Computed values

## argutite (GeO2), W on the Ge site (W(Ge)), charge +1, spin 1/2, about D2h symmetry, nucleus: Ge with 6 O at 1.85 to 1.92 Å, 2.95 Å from the atom with the most spin, mean of 2 alike
DFT-HSE06 results
remark: the sign means little, as η is near 1
⁷³Ge quadrupolar coupling constant: -19.0 MHz
asymmetry parameter of the electric-field-gradient (EFG) tensor: 0.90